DFT results

* Se_Si + H near the SiO2/Si(001) interface, 3.7 Å from interface 1 on the Si side: r2SCAN (remark: one site in one model; shallow levels aren't counted) single stable charge state over the full range of EF in the Si gap 1 e